Calculated properties

Al2PAs (space group I-42d), (110) surface, 9.8 Å film / DFT-HSE06 / surface energy: 0.9 J/m2
BaSrSe2O8 (space group R-3) / DD-RSH-CAM / theoretical widest gap near the Fermi level: 8.840 eV / theoretical gap between filled and empty levels: 8.840 eV
L21 AlCo2Nb, vanadium incorporated on the Nb sublattice, 1 of 8 replaced / DFT-r2SCAN / density of states within about 0.4 eV of the Fermi level: 0.260 states/eV per atom / spin polarisation near the Fermi level: 90.01 % / net spin moment of the cell: 16 μB / largest spin moment on one atom: 1.184 μB
ZnCd2SSe2 (space group Pm), Te_Se (site 3 of 4), 1 of 8 replaced / DFT-r2SCAN / substitution energy: 0.6 eV